Simulation summary

SnS2(0001) (P-3m1)/HfO2(101) (P42/nmc) stack
functional: r2SCAN+rVV10 with HSE06 band edges
VBO (SnS2 − HfO2): 0.39 eV
CBO (SnS2 − HfO2): -3.63 eV

BaWO4(001) (I41/a)/CoCr2O4(100) (Fd-3m) stack
functional: r2SCAN+rVV10 with HSE06 band edges
VBO (BaWO4 − CoCr2O4): -1.70 eV
CBO (BaWO4 − CoCr2O4): 0.66 eV